HSE06 run on Ca2PtO4 [Cmmm, no. 65] (remark: doubtful) finished: harmonic average of the effective mass of holes over crystal directions = 1.697 m_0
r²SCAN run on Cd3Sc3Bi3SeS2 [Cm] finished: E_f = -0.6 eV/atom
PBEsol run on TiPtCu4 [F-43m, no. 216], +3% shear strain between [110] and [001] finished: density of states within about 0.2 eV of the Fermi energy = 0.403 states/eV per atom, strain energy = 2.488 meV/atom, τ_shear = 2.226 GPa
LDA run on PtGe2 [Pnnm, no. 58] finished: E_f = -0.4 eV/atom
optB88-vdW run on Ti4IrAg [P4/mmm, no. 123] finished: atomic volume = 16 Å³ per atom
r²SCAN run on Mg6In2N [Fm-3m, no. 225] finished: lattice constant a = 8.835 angstrom, ρ_calc = 3.751 g/cc, average nearest-neighbor distance = 2.370 angstrom
r²SCAN run on Rb2TlInO4 [P2/m, no. 10], +2% biaxial strain in the (010) plane finished: atomic volume = 17 Å³ per atom
DD-RSH-CAM run on AuAsO2 [P21/m], +0.8% biaxial strain in the (001) plane finished: computed minimum direct band gap = 3.273 eV
r²SCAN run on MnSb2 [I4/mcm, no. 140] (remark: doubtful) finished: electron spin polarization in an energy window around EF = -18.74 %
SevenNet-l3i5+D3(BJ) (machine-learned potential) run on BaGeAs2O8 [C2/m, no. 12], +1% biaxial strain in the (001) plane, other dimensions held finished: strain energy = 1.674 meV/atom, average in-plane stress (tensile positive) = 1.842 GPa
PET-OMat-S (machine-learned potential) run on AgGaSSe [I212121, no. 24] finished: atomic volume = 24 Å³ per atom
PBEsol run on Zn2Al3InO8 [R-3m] finished: incompressibility = 181 GPa
GFN1-xTB (tight binding) run on InGa3P2As2 [R3m, no. 160] finished: lowest optical-branch frequency at the BZ center (negative for an imaginary mode) = 33.12 cm⁻¹
PBEsol run on Ni2GeSi [Pmn21, no. 31] finished: electron-phonon resistivity at 300 K = 10 μΩ cm
MACE-MPA-0 (machine-learned potential) run on Ge3Si6C [Cm, no. 8], +3% uniaxial strain along [001] (remark: without LO-TO splitting) finished: highest-frequency Γ mode without LO–TO splitting = 456 cm⁻¹
PET-OMat-S+D3(BJ) (machine-learned potential) run on Li2AcBSe4 [I-42m, no. 121] finished: atomic volume = 21 Å³ per atom